Computed values

DFT (r2SCAN) gives triclinic Sr4TiN4 (P-1) an energy separation between the two highest valence bands of 0.11 eV.

r2SCAN+rVV10 predicts that rhombohedral LaAgPoS (R-3m) has an energy separation between the two highest valence bands of 0.00 eV.

DFT (r2SCAN) gives tetragonal Ag2TeF6 (P42/mnm) an energy separation between the two highest valence bands of 0.00 eV.

r2SCAN+rVV10 predicts that trigonal Sr3(SH)4S (P-3m1) has an energy separation between the two highest valence bands of 0.00 eV.

r2SCAN+rVV10 gives monoclinic Rb2(OH)Br (P21/m) an energy separation between the two highest valence bands of 0.00 eV.

DFT (r2SCAN) predicts that orthorhombic KVO2(SO4)·H2O (P212121) has an energy separation between the two highest valence bands of 0.00 eV.

r2SCAN+rVV10 gives monoclinic Na3YSc2Te6 (C2/m) an energy separation between the two highest valence bands of 0.00 eV.

r2SCAN+rVV10 gives monoclinic RbTlSiSeS2 (C2/m) an energy separation between the two highest valence bands of 0.02 eV.

r2SCAN+rVV10 predicts that C10H24Ga2I6P2 (P-1) has an energy separation between the two highest valence bands of 0.03 eV.

r2SCAN+rVV10 gives monoclinic C10H18FNO3 (P21) an energy separation between the two highest valence bands of 0.00 eV.

r2SCAN+rVV10 gives triclinic C8H12IN3 (P-1) an energy separation between the two highest valence bands of 0.07 eV.

r2SCAN+rVV10 gives CsScGeS4 (P21/m) an energy separation between the two highest valence bands of 0.37 eV.

r2SCAN+rVV10 predicts that triclinic TlAgSn2Cl6 (P1) has an energy separation between the two highest valence bands of 0.22 eV.

DFT (r2SCAN) predicts that monoclinic LaTa3O9 (P21/m) has an energy separation between the two highest valence bands of 0.00 eV.

DFT (r2SCAN) predicts that rhombohedral AgBi2SbO6 (R3) has an energy separation between the two highest valence bands of 0.13 eV.

DFT (r2SCAN) predicts that trigonal Cs3BaCa2H9 (P-3m1) has an energy separation between the two highest valence bands of 0.00 eV.